DFT results

Ta2MnSe4 (P-1) / vdW-DF-cx / density of states within about 0.4 eV of the Fermi level 0.377 states/eV per atom / largest spin moment on one atom 4.035 μB
Ag2CuAl2 (R3m), Pd atom occupying a Cu lattice site, 1 in 7 / r2SCAN+rVV10 / density of states within about 0.4 eV of the Fermi level 0.288 states/eV per atom